Calculated properties

formula & case & method & remark & result \\
\hline
Si0.5Ge0.5(100)-(2×1), with one H on each dimer atom, then modified (H replaced by F: 1.6 per nm²) & recoil ejection of F from the surface, single trajectory, topmost F bonded to 1 surface Si atom and given 6.783 eV of kinetic energy along the outward normal, 1.22 nm² supercell, T = 0 K & r2SCAN molecular dynamics & - & height of the F atom above its initial position at 6.78 fs 0.53 Å; height of the F atom above its initial position at 14.9 fs 1.06 Å; height of the F atom above its initial position at 23.9 fs 1.54 Å; height of the F atom above its initial position at 35.9 fs 2.04 Å; height of the F atom above its initial position at 49.4 fs 2.51 Å; height of the F atom above its initial position at 65.9 fs 3.02 Å \\
clean Cu(111) surface after addition of 4.6 F/nm² & recoil ejection of F from the surface, 0.66 nm² slab at 0 K, outermost F with 3 bonds to substrate Cu, launched at 4.279 eV along the outward normal, single run & r2SCAN molecular dynamics & the fragment may still share charge with the slab where its flight was stopped & height of the F atom above its initial position at 8.35 fs 0.53 Å; height of the F atom above its initial position at 18.13 fs 1.06 Å; height of the F atom above its initial position at 28.1 fs 1.50 Å; height of the F atom above its initial position at 42.79 fs 2.04 Å \\
F-modified Si(100) (8.5 F atoms/nm² added to the clean p(2×2) buckled-dimer surface) & recoil ejection of F from the surface, single trajectory, topmost F bonded to 1 surface Si atom and given 6.833 eV of kinetic energy along the outward normal, 1.18 nm² supercell, T = 0 K & r2SCAN molecular dynamics & - & height of the F atom above its initial position at 6.78 fs 0.53 Å; height of the F atom above its initial position at 15.08 fs 1.06 Å; height of the F atom above its initial position at 25.89 fs 1.59 Å; height of the F atom above its initial position at 37.49 fs 2.02 Å; height of the F atom above its initial position at 54.84 fs 2.54 Å; height of the F atom above its initial position at 74.4 fs 3.04 Å \\